- amorphous SiO<sub>2</sub>-Li<sub>2</sub>O-Al<sub>2</sub>O<sub>3</sub> (17.7 mol% Li<sub>2</sub>O and 8.9 mol% Al<sub>2</sub>O<sub>3</sub>, balance SiO<sub>2</sub>): r2SCAN with HSE06's shift (remark: a learned potential made the glass) theoretical Tauc gap 6.682 eV, refractive index at 633 nm 1.526